Calculated properties

Within PBEsol on HSE06 geometries, Al on Ga's site next to Mn on Ga's site in wurtzite GaN in P63mc (charge -1, spin 5/2, about C1 symmetry, nucleus: Ga with 4 N at 1.91 to 1.96 Å, 3.19 Å from the atom with the most spin) is found to have a quadrupole coupling eQVzz/h of ⁶⁹Ga of -9.58 MHz and a net spin on the atom (in its Voronoi cell) of 0.010 electrons.